Computed values

formula, case, functional, remark, result
normal Si-Si bond in the near-interface region of SiO₂ on (001)-oriented Si (model 3), "1.6 Å into the Si from interface 1, total charge 0, reaction: Si-Si + H2S → Si-SH + H-Si", r²SCAN+rVV10, one path at one site in one model; an end point may not be fully relaxed; not checked against measurements, relative energy of the initial state (zero: separated neutral site and H₂S gas molecule) 0.41 eV
O-vacancy defect near the interface between Si₄O₅N₂ and Si(001), "0.3 Å into the amorphous Si4O5N2 from interface 1, total charge 0, reaction: Si-Si + H2S → Si-SH + H-Si", RPBE, one path at one site in one model; not checked against measurements, relative energy of the initial state (zero: separated neutral site and H₂S gas molecule) 0.58 eV; ΔETS vs. neutral site + H₂S(g) 2.85 eV; EFS relative to neutral site + H₂S(g) 1.02 eV